Task: estimate the DFT-r2SCAN result for the bound Cl–vacancy pair, with the vacancy on the Os site, in Os-Al compound OsAl (space group No. 221) (Cl coordinated by 8 Al and 5 Os).
Answer: nearest Cl–Al separation 2.57 Å, nearest Cl–Os separation 2.58 Å and distance from Cl to the nearest ideal Os lattice site (vacant) 0.42 Å

Task: estimate the DFT-r2SCAN result for Cl trapped at a vacancy of Sc in Al3Sc (space group Pm-3m) (Cl next to 12 Al).
Answer: nearest Cl–Al separation 2.85 Å and distance from Cl to the nearest ideal Sc lattice site (vacant) 0.00 Å

Task: estimate the DFT-r2SCAN result for Cl substituting for Ru at the Σ3 (111)[1-10] symmetric tilt grain boundary in CsCl-type RuAl (6.49 solute atoms per nm²) (remark: the solute changed the boundary's structure).
Answer: nearest-neighbour Cl–Al spacing (minimum) 2.49 Å, nearest-neighbour Cl–Ru spacing (minimum) 2.66 Å, net Bader charge of the Cl solute atom -0.84 e and expansion normal to the boundary relative to the clean boundary 1.35 Å

Task: estimate the DFT-r2SCAN result for Cl at the asymmetric 52.2° grain boundary (3 -4 0)/(2 -11 10) (Σ75) in CsCl-type NiAl (lowest arrangement found, 3.25 solute atoms per nm²) (remark: the solute changed the boundary's structure; a lower structure may exist).
Answer: nearest-neighbour Cl–Al spacing (minimum) 2.23 Å and mean Voronoi volume of the chlorine solutes 20.2 Å^3